DFT results

According to DFT (r2SCAN), a hydrogen–vacancy defect pair (H_i–V_Si) in α-quartz silica [No. 154] (M_tot = 1 μ_B at q = -2, M_tot = 0 μ_B at q = -3, metastable state at q = -3) (remark: one charge is never the lowest (negative U); an unsure charge correction; one vibration describes it poorly; such values missed their lab check) has a Huang–Rhys factor in charge state -2, starting from the geometry of charge state -3 of 18, an effective phonon energy ħΩ in charge state -2, along the -2/-3 configuration coordinate of 42 meV, a Huang–Rhys factor in charge state -3, starting from the geometry of charge state -2 of 100 and an effective phonon energy ħΩ in charge state -3, along the -2/-3 configuration coordinate of 22 meV.